r²SCAN run on RbLiTeO4 (I-4) finished: volume = 18 Å³/atom
r²SCAN run on BaAg2SiSe4 (I-42m) finished: volume = 26 Å³/atom
MEAM (force field) run on Pt3Cu2 (R-3m) finished: volume = 14 Å³/atom
r²SCAN+D3(BJ) run on Ti3SSe3Te2 (P3m1) finished: volume = 23 Å³/atom